α-cristobalite SiO2(101) terminated by 4.9 non-geminal single silanol groups per nm², reaction O-Hf(C5H5)(NMe2)2* + NH3 → O-Hf(C5H5)(NH2)(NMe2)* + HNMe2 (co-reactant's ligand exchange; following O-H* + HfCp(NMe2)3 → O-Hf(C5H5)(NMe2)2* + HNMe2; the grafted Hf is bonded to one O of the surface), A = 1.63 nm² per surface cell
functional: transition-state theory on ωB97M-V//r2SCAN+rVV10
remark: r2SCAN+rVV10 missed its lab check on barriers; a higher saddle may lie on the way; a lower path may exist
log10 k_ads→TS (k in s⁻¹) at 300 °C: 3.2
log10 k_ads→TS (k in s⁻¹) at 400 °C: 4.5

Si(001) 2x1 (rest of the surface covered with Cl), reaction H2O(g) → OH* + H* (dissociative adsorption) at the two atoms of one dimer (bare Si and bare Si), in-plane supercell area of 2.36 nm²
functional: transition-state theory on HSE06-D3(BJ)//r2SCAN+rVV10
remark: r2SCAN+rVV10 missed its lab check on barriers
log10 surface reaction rate constant (s⁻¹, from the adsorbed state, 400 °C): 10.2
log10 surface reaction rate constant (s⁻¹, from the adsorbed state, 600 °C): 10.8
log10 surface reaction rate constant (s⁻¹, from the adsorbed state, 800 °C): 11.2
log10 surface reaction rate constant (s⁻¹, from the adsorbed state, 1000 °C): 11.5

Cl-terminated Si(001)-(2×1), reaction P(SiH3)3(g) + Cl* → P(SiH3)2* + SiH3Cl(g) (exchange with a surface group; the two bonds swap partners) at a surface Ge atom next to Si, A = 2.36 nm² per surface cell
functional: transition-state theory on HSE06-D3(BJ)//r2SCAN+rVV10
remark: not checked against measurements
log10 k_ads→TS (k in s⁻¹) at 800 °C: 5.6
log10 k_ads→TS (k in s⁻¹) at 1000 °C: 6.2